* rhombohedral PbGe₃S₂Te₂ (R3̄m, no. 166): DFT (PBEsol) E_f -0.2 eV atom⁻¹
* monoclinic GeBr₄ (C2/c, no. 15): HSE06+D3 calculated Eg 4.4 eV
* K3Ag3SbAs (R3m), at 4.5 GPa: evGW0@PBEsol calculated Eg 1.4 eV
* hexagonal VTe₂ (P6₃mc, no. 186): r2SCAN+rVV10 magnetic moment 0.4 μB/atom
* orthorhombic Pt₃Ni₄ (Imm2, no. 44): PET-OMat-S (machine-learned potential) wavenumber of the lowest-lying optical phonon at the Brillouin zone centre (negative if imaginary) 57.35 1/cm
* orthorhombic ordered Zn₀.₇₅Hg₀.₂₅S₀.₇₅Se₀.₂₅ (Amm2, no. 38): DFT (r2SCAN) mean atomic volume 22 A^3/atom
* Zr3TaC4 (Pm-3m): PET-MAD-S 1.6 (machine-learned potential) vL (polycrystal) 7.170 km s⁻¹, polycrystalline transverse sound velocity 4.345 km s⁻¹, Debye characteristic temperature from elastic data 615.4 K
* rhombohedral W₂ZnLa₂Pb₂O₁₂ (R3̄, no. 148): DFT (PBEsol) (remark: doubtful) me* 2.76 m₀
* Sc2TiO (P63/mmc), +2% biaxial strain in the (0001) plane: WC calculated Eg 0.0 eV
* tetragonal BiCuAg (I4/mmm, no. 139), +1.2% [100] uniaxial strain: DFT (r2SCAN) mean atomic volume 20 A^3/atom
* rhombohedral Al₂SnC (R3̄m, no. 166): DFT-LDA (remark: doubtful: it includes the strain energy of another functional's geometry) E_f 0.0 eV atom⁻¹
* triclinic ordered RbAlSe₁.₅S₀.₅ (P1, no. 1), under 4 GPa: MACE-MPA-0 (machine-learned potential) mean atomic volume 27 A^3/atom
* MgSnN2 (R-3m): LDA (VWN) me* 0.18 m₀
* orthorhombic Ti₄Si₃O (Cmmm, no. 65): DFT (r2SCAN) mean atomic volume 15 A^3/atom
* tetragonal PbCdTe₂ (P4/mmm, no. 123): optB88-vdW calculated Eg 0.0 eV
* rhombohedral ordered CaIrSi₀.₇₅Ge₀.₂₅ (R3, no. 146): DFT (r2SCAN) mean atomic volume 21 A^3/atom